At the PBE level, ordered Ta0.5Nb0.5Ge in R-3m shows a mass per unit volume of 9.563 g/cm^3, an average nearest-neighbour interatomic distance of 2.628 angstrom, a unit-cell edge length a of 3.721 angstrom, a unit-cell parameter c of 18.21 angstrom and a ⟨d_NN⟩ (Ge site, 6-fold coordination) of 2.630 angstrom.
According to SevenNet-l3i5 (machine-learned potential), wurtzite ZnTe (wurtzite-type initial configuration) has an energy relative to the P63mc (form 1) phase of 7.96 meV/atom.